Computed values

r2SCAN+rVV10 predicts that Bi3 Ca6 P1 in C2/m, monoclinic has a P-site V<sub>zz</sub> of 2.06 ×10²¹ V/m² and an asymmetry parameter η of the P EFG tensor of 0.03.
r2SCAN meta-GGA gives Mg1 O4 Rh1 Zn1 in Imma, orthorhombic a largest spin magnetic moment in an atom-centered sphere of 0.51 Bohr magnetons, a splitting between spin-up and spin-down bands averaged over the top 1 eV of filled states of 0.038 eV, an average spin splitting in the lowest 1 eV of unoccupied states of 0.005 eV, a highest degree of spin polarisation of an electric current of 20 % and an altermagnetic stabilisation energy, min E<sub>other</sub> − min E<sub>AM</sub> of 3.5 meV per magnetic atom.
r2SCAN meta-GGA predicts that Cu1 Ga2 La1 Pt2 in Cmmm, orthorhombic has a hyperbolic window width of 0.00 eV and an absorptive part ε<sub>2</sub> of the interband dielectric function averaged from 800 to 2500 nm of 34.
r2SCAN+rVV10 shifted to the HSE06 gap gives C<sub>14</sub>H<sub>16</sub>N<sub>2</sub>O<sub>6</sub>Zn in P2<sub>1</sub>/c, monoclinic a long-wavelength limit of the optical refractive index n<sub>∞</sub> of 1.71, a high-frequency dielectric constant of 2.91, a refractive index at 589 nm of 1.74, a birefringence Δn at long wavelengths of 0.176, a refractive-index anisotropy at 589 nm of 0.196 and an Abbe no. of 33.
r2SCAN meta-GGA predicts that YNi3Be2 in P6/mmm has an Y-site V<sub>zz</sub> of 6.73 ×10²¹ V/m², an asymmetry parameter η of the Y EFG tensor of 0.00, a Ni-site V<sub>zz</sub> of -3.72 ×10²¹ V/m², an asymmetry parameter η of the Ni EFG tensor of 0.54, a size of the Ni NMR quadrupolar coupling C<sub>Q</sub> of 14.6 MHz and a max. NQR freq. (Ni) of 7.64 MHz.
r2SCAN meta-GGA gives K<sub>2</sub>ZnAt<sub>4</sub>O<sub>12</sub>·2H<sub>2</sub>O in C2, monoclinic a n(O 2p) per atom summed over filled states of 5.0, a barycentre of the filled part of the O 2p band referenced to the valence band edge E<sub>v</sub> of -2.22 eV, a n(H 1s) per atom summed over filled states of 0.3 and a barycentre of the filled part of the H 1s band referenced to the valence band edge E<sub>v</sub> of -7.40 eV.
r2SCAN+rVV10 gives La3 Sb1 Se2 in P-3m1, trigonal a shear modulus G of 36.3 GPa, a modulus of elasticity in tension of 92.5 GPa, a ν of 0.27, a volumetric mass density of 6.37 g/cm³, a hydrostatic bulk modulus of 68.5 GPa and a universal elastic anisotropy index of 2.2.
r2SCAN meta-GGA predicts that Hf1 Ru5 Ta4 in P4/mmm, tetragonal has a volume magnetization μ<sub>0M</sub> of 0.006 T and a Fermi-level spin polarization of 3 %.